Calculated properties

When the gas-phase reaction Co(acac)(C2H4)2 + H2 → CoH(C2H4)2 + Hacac (acac: acetylacetonato) is calculated with ωB97M-V//PBE0-D3(BJ) (remark: not checked against measurements; the saddle lies below the separated products; a ground state's spin is unsure; oxidative addition wasn't searched), the apparent enthalpy barrier of the single step at 298 K, relative to infinitely separated reactants is 119.8 kJ mol⁻¹, the GTS − ΣG(separated reactants) at 298 K and 1 bar, one step is 150 kJ mol⁻¹, the GTS − ΣG(separated reactants) at 500 K and 1 bar, one step is 174 kJ mol⁻¹ and the GTS − ΣG(separated reactants) at 700 K and 1 bar, one step is 199 kJ mol⁻¹.
We ran r²SCAN on Pca2_1 HfO2:(Al,Y) with 6.25% Al and 6.25% Y on the cation sublattice and 3.12% charge-compensating V_O on the O sublattice (cell and ions relaxed to zero stress, single Hf28Al2Y2O62 SQS cell) (remark: the polar phase is strongly distorted; the cell is held, and may deform if free) and found that its direction-averaged clamped-strain static permittivity is 26.8, its εa at fixed strain (static, long axis) is 19.4, its strain-clamped static dielectric constant εbb is 29.1 and its κ along the polar axis c (static, fixed strain) is 31.8.
When gaseous CoCl2(C2H4) (name: dichloro(ethylene)cobalt) is calculated with ωB97M-V without VV10//ωB97X-D3(BJ) (remark: not checked against measurements), the electronic contribution to the mean static polarizability is 12.0 Å^3.
We ran LAK on r²SCAN geometries on InAs (F-43m) with Si on 3.7% of the In sites (6.6×10²⁰ cm⁻³) (periodic array of neutral dopants, at the undoped r2SCAN+rVV10 lattice, no spin-orbit coupling) (remark: not checked against measurements; the band is ill-defined at some k-points; the Fermi level is uncertain; the sampled k-points may miss some valleys) and found that its Fermi energy measured from the bottom of the conduction band is 1.263 eV.
We ran r²SCAN with spin–orbit coupling + Boltzmann transport with a constant mean free path on BaAuSn3 (#107) (geometry optimized at the r²SCAN level) (remark: the same calculation in r2SCAN missed its lab check; so anisotropic that a polycrystal's value can lie far from the mean) and found that its Hall carrier density at 295 K from the absolute value of the average Hall coefficient is 0.495 ×10²² cm⁻³ and its Hall mobility per nm of mean free path at 295 K is 4.72 cm² V⁻¹ s⁻¹.
When an In atom (neighbours O at 2.02, 2.08, 2.10, 2.10 and 2.36 Å; nearest metal Ga at 3.20 Å; 3.57 Å from the defect) at interstitial H (charge 0; as H on metal; nearest metals Zn at 1.7 Å, Zn at 1.7 Å, Ga at 3.1 Å, Ga at 3.2 Å and Zn at 3.4 Å) in amorphous form of InGaZnO4 is calculated with HSE06 on r²SCAN geometries (remark: a learned potential made the glass; the structure isn't a minimum in HSE06; this form is never the stable one in HSE06), the s-projected atomic spin population (PAW sphere) is -0.001 electrons, the α minus β p-electron population in the atom's PAW sphere is -0.001 electrons and the d component of the site-projected spin magnetisation (PAW sphere) is 0.000 electrons.
When an O vacancy near the interface of SiO2 on Si(001) (model 2) (1.4 Å into the amorphous SiO2 from interface 1, total charge 0, reaction: Si-Si + H2O → Si-OH + H-Si) is calculated with r²SCAN+rVV10 (remark: one path at one site in one model; not checked against measurements), the backward barrier is 2.26 eV.
We ran r²SCAN on a free-standing (111) slab, 1.24 nm thick, of nickel disilicide (#225) (12-atomic-layer slab, Si-terminated on both sides, unrelaxed spacing of 0.78 Å to the subsurface Ni layer, ordered F adlayer of 8 atoms/nm² on the top surface) and found that its electronic density of states D(EF) per atom of the conducting material is 0.221 states/(eV atom).
We ran GGA-PBEsol on the band of the N-C stretch of CH2 bonded to C and N (mixed with the N-C stretch of CH3 bonded to N; skeletal bend at Hf bonded to three N and Si; the higher in wavenumber of 2 such; 3 modes per cell) at the reacting site after the step Si-H* + Hf(NEtMe)4 → Si-Hf(NEtMe)3* + HNEtMe on Si(100)-(2×1), with one H on each dimer atom (1.2 nm² cell) (remark: the product may have lower forms) and found that its harmonic band position averaged over modes with intensities as weights is 1163 cm-1.
When the 36 In atoms in amorphous indium gallium zinc oxide with an atomic ratio of In:Ga:Zn = 3:2:1 (defect-free, melt-quenched sample 1) is calculated with r²SCAN (remark: not checked against measurements; a learned potential made the glass), the site-to-site standard deviation of the initial-state indium 1s core-level shift is 0.28 eV, the minimum initial-state ΔBE(In 1s) referenced to the average BE is -0.56 eV and the largest positive deviation of the initial-state In 1s core-electron binding energy (CEBE) from its mean over the atoms is 0.59 eV.
We ran ωB97M-V//ωB97X-D3(BJ) on gaseous ZrI4 (name: zirconium tetraiodide) (remark: not checked against measurements) and found that its adiabatic IE is 9.30 eV and its adiabatic electron affinity EA_ad is 2.31 eV.
When CaPt2Ge2 (#129) (geometry optimized at the r²SCAN level) is calculated with r²SCAN + Boltzmann transport with a constant relaxation time (remark: this method missed its lab check on Hall coefficients for a constant mean free path; the mean Hall coefficient's sign depends on the scattering that is assumed; so anisotropic that a polycrystal's value can lie far from the mean), the normal Hall coefficient at 295 K (low field along a, negative for n-type conduction) is -0.073 ×10⁻¹⁰ m³/C, the RH (ordinary, B → 0, B ∥ c, T = 295 K, negative if electron-like) is -0.540 ×10⁻¹⁰ m³/C and the direction-averaged ordinary low-field Hall coefficient RH at 295 K (negative for electrons) is -0.229 ×10⁻¹⁰ m³/C.